At the r²SCAN and r²SCAN+rVV10 level, Ag2SiSe3 [Cmc2_1] shows a largest linear electro-optic coefficient of 4.23 pm/V, a maximum electro-optic figure of merit n³r of 89.6 pm/V and a maximum n³r/ε with ε along the applied field of 8.77 pm/V.
At the r2SCAN level, CdAsP [I2_12_12_1] shows a largest linear electro-optic coefficient of 0.56 pm/V, a maximum electro-optic figure of merit n³r of 20.3 pm/V and a maximum n³r/ε with ε along the applied field of 1.19 pm/V.
At the r2SCAN level, Mg2SnGeN4 [Pmn2_1] shows a largest linear electro-optic coefficient of 1.67 pm/V, a maximum electro-optic figure of merit n³r of 20.0 pm/V and a maximum n³r/ε with ε along the applied field of 2.02 pm/V.
According to r2SCAN, Mg3Al14O24 [Cm] has a largest linear electro-optic coefficient of 0.17 pm/V, a maximum electro-optic figure of merit n³r of 0.88 pm/V and a maximum n³r/ε with ε along the applied field of 0.10 pm/V.
At the r2SCAN level, GeAs4S8 [F-43m] shows a largest linear electro-optic coefficient of 3.75 pm/V, a maximum electro-optic figure of merit n³r of 126 pm/V, a maximum n³r/ε with ε along the applied field of 4.10 pm/V and a RI of 3.224.
At the r²SCAN and r²SCAN+rVV10 level, Sr3GeSe4 [Pmm2] shows a largest linear electro-optic coefficient of 80.6 pm/V, a maximum electro-optic figure of merit n³r of 1445 pm/V and a maximum n³r/ε with ε along the applied field of 42.5 pm/V.
At the r2SCAN level, Na6WP4 [P63mc] shows a largest linear electro-optic coefficient of 6.87 pm/V, a maximum electro-optic figure of merit n³r of 103 pm/V and a maximum n³r/ε with ε along the applied field of 9.69 pm/V.
According to r2SCAN, Li3GaSiO5 [Pna2_1] has a largest linear electro-optic coefficient of 1.64 pm/V, a maximum electro-optic figure of merit n³r of 7.75 pm/V and a maximum n³r/ε with ε along the applied field of 1.11 pm/V.
At the r2SCAN level, Ag2GaAlO4 [I-4] shows a largest linear electro-optic coefficient of 9.61 pm/V, a maximum electro-optic figure of merit n³r of 84.7 pm/V and a maximum n³r/ε with ε along the applied field of 6.87 pm/V.
At the r²SCAN and r²SCAN+rVV10 level, ZnGaAlTe4 [I-4] shows a largest linear electro-optic coefficient of 4.76 pm/V, a maximum electro-optic figure of merit n³r of 111 pm/V and a maximum n³r/ε with ε along the applied field of 10.5 pm/V.
At the r2SCAN level, BaPt2S3 [P4_12_12] shows a largest linear electro-optic coefficient of 0.46 pm/V, a maximum electro-optic figure of merit n³r of 10.3 pm/V and a maximum n³r/ε with ε along the applied field of 0.60 pm/V.
According to r2SCAN, Cu2SiS3 [Cmc2_1] has a largest linear electro-optic coefficient of 1.25 pm/V, a maximum electro-optic figure of merit n³r of 28.5 pm/V and a maximum n³r/ε with ε along the applied field of 3.13 pm/V.